Calculated properties

Crystal, Space group, System, Functional, Seebeck coefficient at 900 K (doping 1e+18 per cm³) [μV/K], Seebeck coefficient at 900 K (doping 1e+19 per cm³) [μV/K], Seebeck coefficient at 900 K (doping 1e+20 per cm³) [μV/K]
SrSnTe2, "P4/mmm, #123", mobile electrons, HSE06 + spin-orbit coupling, -230, -322, -194